{"formula": "gaseous GeMe3", "case": "name: trimethylgermanium", "xc": "binary-encounter-Bethe (BEB) theory on Hartree-Fock orbitals with an ωB97M-V threshold", "remark": "not checked against measurements", "8 eV total electron ionisation (EI) cross-section [Å²]": 0.155, "10 eV total electron ionisation (EI) cross-section [Å²]": 0.560, "12 eV total electron ionisation (EI) cross-section [Å²]": 1.09, "15 eV total electron ionisation (EI) cross-section [Å²]": 2.20, "20 eV total electron ionisation (EI) cross-section [Å²]": 5.22, "30 eV total electron ionisation (EI) cross-section [Å²]": 9.28}
{"formula": "gaseous IrCp", "case": "name: (cyclopentadienyl)iridium", "xc": "binary-encounter-Bethe (BEB) theory on Hartree-Fock orbitals with an ωB97M-V threshold", "remark": "not checked against measurements; Hartree-Fock's electronic state may differ from DFT's", "8 eV total electron ionisation (EI) cross-section [Å²]": 0.381, "10 eV total electron ionisation (EI) cross-section [Å²]": 1.15, "12 eV total electron ionisation (EI) cross-section [Å²]": 2.42, "15 eV total electron ionisation (EI) cross-section [Å²]": 4.42, "20 eV total electron ionisation (EI) cross-section [Å²]": 7.95, "30 eV total electron ionisation (EI) cross-section [Å²]": 12.9}
{"formula": "gaseous Hf(NMe2)2", "case": "name: bis(dimethylamido)hafnium", "xc": "binary-encounter-Bethe (BEB) theory on Hartree-Fock orbitals with an ωB97M-V threshold", "remark": "not checked against measurements; Hartree-Fock's electronic state may differ from DFT's", "8 eV total electron ionisation (EI) cross-section [Å²]": 1.29, "10 eV total electron ionisation (EI) cross-section [Å²]": 2.54, "12 eV total electron ionisation (EI) cross-section [Å²]": 3.93, "15 eV total electron ionisation (EI) cross-section [Å²]": 5.98, "20 eV total electron ionisation (EI) cross-section [Å²]": 10.1, "30 eV total electron ionisation (EI) cross-section [Å²]": 15.9}
{"formula": "gaseous Ru(CO)2(PMe3)", "case": "name: dicarbonyl(trimethylphosphine)ruthenium", "xc": "binary-encounter-Bethe (BEB) theory on Hartree-Fock orbitals with an ωB97M-V threshold", "remark": "not checked against measurements; Hartree-Fock's electronic state may differ from DFT's", "8 eV total electron ionisation (EI) cross-section [Å²]": 0.446, "10 eV total electron ionisation (EI) cross-section [Å²]": 1.27, "12 eV total electron ionisation (EI) cross-section [Å²]": 2.49, "15 eV total electron ionisation (EI) cross-section [Å²]": 4.45, "20 eV total electron ionisation (EI) cross-section [Å²]": 8.94, "30 eV total electron ionisation (EI) cross-section [Å²]": 16.1}
{"formula": "gaseous MnBr(CO)2", "case": "name: bromodicarbonylmanganese", "xc": "binary-encounter-Bethe (BEB) theory on Hartree-Fock orbitals with an ωB97M-V threshold", "remark": "not checked against measurements; Hartree-Fock's electronic state may differ from DFT's", "8 eV total electron ionisation (EI) cross-section [Å²]": 0.0569, "10 eV total electron ionisation (EI) cross-section [Å²]": 0.285, "12 eV total electron ionisation (EI) cross-section [Å²]": 0.960, "15 eV total electron ionisation (EI) cross-section [Å²]": 2.39, "20 eV total electron ionisation (EI) cross-section [Å²]": 4.53, "30 eV total electron ionisation (EI) cross-section [Å²]": 8.05}
{"formula": "gaseous PS", "case": "name: phosphorus monosulfide", "xc": "binary-encounter-Bethe (BEB) theory on Hartree-Fock orbitals with an ωB97M-V threshold", "remark": "not checked against measurements", "8 eV total electron ionisation (EI) cross-section [Å²]": 0.00993, "10 eV total electron ionisation (EI) cross-section [Å²]": 0.326, "12 eV total electron ionisation (EI) cross-section [Å²]": 0.717, "15 eV total electron ionisation (EI) cross-section [Å²]": 1.96, "20 eV total electron ionisation (EI) cross-section [Å²]": 3.77, "30 eV total electron ionisation (EI) cross-section [Å²]": 5.92}
{"formula": "gaseous AlH(nBu)", "case": "name: butylhydridoaluminium", "xc": "binary-encounter-Bethe (BEB) theory on Hartree-Fock orbitals with an ωB97M-V threshold", "remark": "not checked against measurements", "8 eV total electron ionisation (EI) cross-section [Å²]": 0.327, "10 eV total electron ionisation (EI) cross-section [Å²]": 0.849, "12 eV total electron ionisation (EI) cross-section [Å²]": 1.48, "15 eV total electron ionisation (EI) cross-section [Å²]": 3.00, "20 eV total electron ionisation (EI) cross-section [Å²]": 6.30, "30 eV total electron ionisation (EI) cross-section [Å²]": 10.8}
{"formula": "gaseous ZnEt(NEtMe)", "case": "name: ethyl(ethylmethylamido)zinc", "xc": "binary-encounter-Bethe (BEB) theory on Hartree-Fock orbitals with an ωB97M-V threshold", "remark": "not checked against measurements", "8 eV total electron ionisation (EI) cross-section [Å²]": 0.126, "10 eV total electron ionisation (EI) cross-section [Å²]": 0.574, "12 eV total electron ionisation (EI) cross-section [Å²]": 1.23, "15 eV total electron ionisation (EI) cross-section [Å²]": 2.83, "20 eV total electron ionisation (EI) cross-section [Å²]": 6.78, "30 eV total electron ionisation (EI) cross-section [Å²]": 12.7}
{"formula": "gaseous TaMe", "case": "name: methyltantalum", "xc": "binary-encounter-Bethe (BEB) theory on Hartree-Fock orbitals with an ωB97M-V threshold", "remark": "not checked against measurements; Hartree-Fock's electronic state may differ from DFT's", "8 eV total electron ionisation (EI) cross-section [Å²]": 0.284, "10 eV total electron ionisation (EI) cross-section [Å²]": 1.21, "12 eV total electron ionisation (EI) cross-section [Å²]": 2.23, "15 eV total electron ionisation (EI) cross-section [Å²]": 3.66, "20 eV total electron ionisation (EI) cross-section [Å²]": 5.77, "30 eV total electron ionisation (EI) cross-section [Å²]": 8.02}
{"formula": "gaseous Zr(OiPr)2", "case": "name: diisopropoxozirconium", "xc": "binary-encounter-Bethe (BEB) theory on Hartree-Fock orbitals with an ωB97M-V threshold", "remark": "not checked against measurements; Hartree-Fock's electronic state may differ from DFT's; a ground state's spin is unsure; spin-contaminated", "8 eV total electron ionisation (EI) cross-section [Å²]": 1.43, "10 eV total electron ionisation (EI) cross-section [Å²]": 2.48, "12 eV total electron ionisation (EI) cross-section [Å²]": 3.29, "15 eV total electron ionisation (EI) cross-section [Å²]": 5.19, "20 eV total electron ionisation (EI) cross-section [Å²]": 9.88, "30 eV total electron ionisation (EI) cross-section [Å²]": 16.9}
{"formula": "gaseous BH(OtBu)", "case": "name: (tert-butoxo)hydridoboron", "xc": "binary-encounter-Bethe (BEB) theory on Hartree-Fock orbitals with an ωB97M-V threshold", "remark": "not checked against measurements", "8 eV total electron ionisation (EI) cross-section [Å²]": 0.0969, "10 eV total electron ionisation (EI) cross-section [Å²]": 0.394, "12 eV total electron ionisation (EI) cross-section [Å²]": 0.650, "15 eV total electron ionisation (EI) cross-section [Å²]": 1.41, "20 eV total electron ionisation (EI) cross-section [Å²]": 4.21, "30 eV total electron ionisation (EI) cross-section [Å²]": 8.75}
{"formula": "gaseous In(iPr)2", "case": "name: diisopropylindium", "xc": "binary-encounter-Bethe (BEB) theory on Hartree-Fock orbitals with an ωB97M-V threshold", "remark": "not checked against measurements", "8 eV total electron ionisation (EI) cross-section [Å²]": 0.380, "10 eV total electron ionisation (EI) cross-section [Å²]": 1.13, "12 eV total electron ionisation (EI) cross-section [Å²]": 1.91, "15 eV total electron ionisation (EI) cross-section [Å²]": 3.79, "20 eV total electron ionisation (EI) cross-section [Å²]": 8.29, "30 eV total electron ionisation (EI) cross-section [Å²]": 14.7}